| Formula | Space group | System | Method | Remark | Result | measured |
|---|---|---|---|---|---|---|
| tetragonal Pb3ZnS2Te2 | P4/mmm | - | MACE-MPA-0 (machine-learned potential) | - | mean atomic volume 30 Å^3/atom | - |
| Co3Pd | P-6m2 | - | r2SCAN | doubtful: it includes the strain energy of another functional's geometry | enthalpy of formation 0.1 eV atom⁻¹ | - |
| Ti2CO2 | I-4m2 | at 3 GPa | PBEsol | doubtful | direction-averaged optical dielectric constant 9.320 | - |
| monoclinic InAl2GaPAs3 | Pm | - | MS2 | doubtful | hole effective mass m_h* harmonically averaged over directions 0.232 m_e | - |
| MoSSe | - | sheet | HSE06@PBE | - | calculated direct gap E_g,dir 2.263 eV | - |
| monoclinic Zr3Si3N8 | C2 | - | PBEsol | - | density ρ 4.735 g/cm³; mean NN distance 1.802 angstrom; cell length a 9.277 angstrom; b-axis length 7.362 angstrom; length of lattice vector c 6.658 angstrom; angle β between the conventional lattice vectors a and c 133.5 degrees | - |
| monoclinic Ni4Si3Ge | Pm | +2% uniaxial strain along [100] | PET-MAD-S 1.6 (machine-learned potential) | - | E(ε) − E(0) 1.764 meV per atom; uniaxial tensile stress (negative in compression) 2.295 GPa | - |
| orthorhombic WRu3O8 | Cmmm | - | MACE-MPA-0 (machine-learned potential) | - | mean atomic volume 11 Å^3/atom | - |
| SnGe3Se4 | Cm | - | SevenNet-l3i5 (machine-learned potential) | - | mean atomic volume 25 Å^3/atom | - |
| germanium(II) selenide | - | sheet | optB86b-vdW | - | ionization potential 4.6 eV | - |
| hexagonal GST147 | P-3m1 | +1.2% biaxial strain in the (0001) plane | rev-vdW-DF2 | - | E(ε) − E(0) 1.882 meV per atom; mean in-plane stress σ_∥ (positive = tensile) 0.791 GPa | - |
| monoclinic GeSi2 | C2/m | +3.6% uniaxial strain along [100], other dimensions held | optB86b-vdW | - | E(ε) − E(0) 13.89 meV per atom; uniaxial tensile stress (negative in compression) 5.678 GPa | - |
| trigonal AlBN2 | P3m1 | -1.5% biaxial strain in the (0001) plane | GLLB-SC | - | calculated direct gap E_g,dir 6.249 eV | - |
| rock-salt lead monosulfide | - | +3.6% shear strain between [001] and [110] | GW (G0W0 from PBE) | - | calculated direct gap E_g,dir 0.751 eV | unstrained PbS (rocksalt, Fm-3m): smallest direct gap 0.41 eV (300 K) |
| trigonal CoAg2Al5 | P-3m1 | +1.6% uniaxial strain along [0001] | PBE | - | average Poisson strain -0.384 % | - |
| NbAl5 | P6322 | +1.6% uniaxial strain along [0001], other dimensions held | PBE | - | lowest optical phonon frequency at Γ (imaginary shown as negative) 111.7 cm^-1 | - |